DFT results

[r2SCAN] DyNbO4 (C2/c), (010) surface: ΔE_ads(H2O) at a metal/metalloid cation site = -1.02 eV, ΔE_ads(NH3) at a metal/metalloid cation site = -1.03 eV, E_ads(H2O) − E_ads(NH3) on a metal or metalloid ion = 0.02 eV
[r²SCAN+U] VLuO3 (#62), (121) slab (remark: with the H2O split): ΔE_ads(H2O) at a metal/metalloid cation site = -1.57 eV, E_ads(H2O) − E_ads(NH3) on a metal or metalloid ion = -0.16 eV
[r2SCAN] Zn2InGaO5 (P63/mmc), (10-10) surface: ΔE_ads(H2O) at a metal/metalloid cation site = -1.14 eV, ΔE_ads(CO) at a metal/metalloid cation site = -0.48 eV, E_ads(CO) − E_ads(H2O) on a metal or metalloid ion = 0.66 eV
[r2SCAN] CrInO3 (#161), (11-20) slab, on: cation (remark: with the H2O split): ΔE_ads(H2O) at a metal/metalloid cation site = -1.89 eV, E_ads(H2O) − E_ads(NH3) on a metal or metalloid ion = -0.41 eV
[r2SCAN] 2H delafossite CuYO2, (10-10) slab (remark: with the H2O split): ΔE_ads(H2O) at a metal/metalloid cation site = -0.86 eV, E_ads(H2O) − E_ads(NH3) on a metal or metalloid ion = -0.04 eV
[r²SCAN+U] VO (#59), (010) slab: ΔE_ads(H2O) at a metal/metalloid cation site = -0.71 eV, ΔE_ads(NH3) at a metal/metalloid cation site = -0.80 eV, E_ads(H2O) − E_ads(NH3) on a metal or metalloid ion = 0.08 eV
[r²SCAN+U] V2ZnO4 (#88), (001) slab: ΔE_ads(H2O) at a metal/metalloid cation site = -1.31 eV, ΔE_ads(NH3) at a metal/metalloid cation site = -1.30 eV, E_ads(H2O) − E_ads(NH3) on a metal or metalloid ion = 0.00 eV
[r2SCAN] CrScO3 (#148), (01-12) slab, on: cation (remark: with the H2O split): ΔE_ads(H2O) at a metal/metalloid cation site = -1.41 eV, E_ads(H2O) − E_ads(NH3) on a metal or metalloid ion = -0.12 eV
[r²SCAN+U] Ga2Mn3O8 (#12), (001) slab, on: cation (remark: with the H2O split): ΔE_ads(H2O) at a metal/metalloid cation site = -1.49 eV, E_ads(H2O) − E_ads(NH3) on a metal or metalloid ion = -0.21 eV
[r²SCAN+U] CoMnP2O8 (#11), (10-1) slab: ΔE_ads(H2O) at a metal/metalloid cation site = -1.42 eV, ΔE_ads(NH3) at a metal/metalloid cation site = -1.63 eV, E_ads(H2O) − E_ads(NH3) on a metal or metalloid ion = 0.21 eV
[r2SCAN] Ga2SrB2O7 (#63), (110) slab (remark: with the H2O split): ΔE_ads(H2O) at a metal/metalloid cation site = -1.50 eV
[r2SCAN] brannerite-type V2ZnO6, (201) slab: ΔE_ads(H2O) at a metal/metalloid cation site = -1.10 eV, ΔE_ads(CO) at a metal/metalloid cation site = -0.38 eV, E_ads(CO) − E_ads(H2O) on a metal or metalloid ion = 0.72 eV
[r2SCAN] ordered Cs0.5Li3.5P2O7 (#2), (001) slab: ΔE_ads(H2O) at a metal/metalloid cation site = -0.89 eV, ΔE_ads(NH3) at a metal/metalloid cation site = -0.65 eV, E_ads(H2O) − E_ads(NH3) on a metal or metalloid ion = -0.24 eV
[r2SCAN] scheelite WSrO4 (#88), (001) slab: ΔE_ads(H2O) at a metal/metalloid cation site = -0.81 eV, ΔE_ads(NH3) at a metal/metalloid cation site = -0.74 eV, E_ads(H2O) − E_ads(NH3) on a metal or metalloid ion = -0.07 eV
[r2SCAN] palmierite-type Nb2Ba3O8 (#166), (01-15) slab: ΔE_ads(H2O) at a metal/metalloid cation site = -0.94 eV, ΔE_ads(NH3) at a metal/metalloid cation site = -0.70 eV, E_ads(H2O) − E_ads(NH3) on a metal or metalloid ion = -0.25 eV
[r²SCAN+U] VO2(M1), (11-1) slab: ΔE_ads(H2O) at a metal/metalloid cation site = -0.84 eV, ΔE_ads(NH3) at a metal/metalloid cation site = -1.07 eV, E_ads(H2O) − E_ads(NH3) on a metal or metalloid ion = 0.23 eV
[r²SCAN+U] MnTeO3 (#62), (001) slab: ΔE_ads(H2O) at a metal/metalloid cation site = -0.61 eV, ΔE_ads(NH3) at a metal/metalloid cation site = -0.62 eV, E_ads(H2O) − E_ads(NH3) on a metal or metalloid ion = 0.01 eV
[r2SCAN] RuCoSrO5 (#15), (11-2) slab: ΔE_ads(H2O) at a metal/metalloid cation site = -0.79 eV, ΔE_ads(NH3) at a metal/metalloid cation site = -1.16 eV, E_ads(H2O) − E_ads(NH3) on a metal or metalloid ion = 0.37 eV
[r²SCAN+U] VMn2O5 (#62), (001) slab, on: cation: ΔE_ads(H2O) at a metal/metalloid cation site = -0.97 eV, ΔE_ads(NH3) at a metal/metalloid cation site = -1.17 eV, E_ads(H2O) − E_ads(NH3) on a metal or metalloid ion = 0.20 eV
[r²SCAN+U] murdochite-type MnNi6O8, (100) slab (remark: with the H2O split): ΔE_ads(H2O) at a metal/metalloid cation site = -0.77 eV, E_ads(H2O) − E_ads(NH3) on a metal or metalloid ion = 0.20 eV
[r²SCAN+U] MgV2O5 (Cmcm), (023) surface: ΔE_ads(H2O) at a metal/metalloid cation site = -1.83 eV, ΔE_ads(CO) at a metal/metalloid cation site = -0.90 eV, E_ads(CO) − E_ads(H2O) on a metal or metalloid ion = 0.94 eV
[r²SCAN+U] VMgO3 (#62), (100) slab, on: cation (remark: with the H2O split): ΔE_ads(H2O) at a metal/metalloid cation site = -1.75 eV, E_ads(CO) − E_ads(H2O) on a metal or metalloid ion = 1.24 eV
[r²SCAN+U] alpha-Fe2SiO4, (100) slab: ΔE_ads(H2O) at a metal/metalloid cation site = -0.97 eV, ΔE_ads(NH3) at a metal/metalloid cation site = -1.21 eV, E_ads(H2O) − E_ads(NH3) on a metal or metalloid ion = 0.24 eV
[r²SCAN+U] TaMnCa2O6 (#11), (10-1) slab: ΔE_ads(H2O) at a metal/metalloid cation site = -0.94 eV